First-principles data

Q: What does SevenNet-0+D3(BJ) (machine-learned potential) give for GaAlBaB2O7 in No. 146 (remark: doubtful: the cell and its end members may not have kept one structure)?
A: The ΔE_mix vs. R32 BaGa2B2O7 and R32 BaAl2B2O7 is -2.612 meV atom⁻¹.